Calculated properties

## orthorhombic Sr<sub>5</sub>As<sub>2</sub>O<sub>2</sub> (space group Ima2)
DFT-r2SCAN results
atomic volume: 27 A^3/atom

## trigonal NbYTlO<sub>2</sub> (space group P-3m1)
DFT-r2SCAN results
atomic volume: 19 A^3/atom